DFT results

crystal; functional; surface energy [J/m²]; clearing potential [eV]; distance to a phase boundary [eV]; segregation energy [eV]
Ge-containing Si(001) at −3% strain in equilibrium with a reservoir of Sb at Δμ = −0.12 eV; DFT-r2SCAN; 0.468; -0.983; 0.86; -0.0436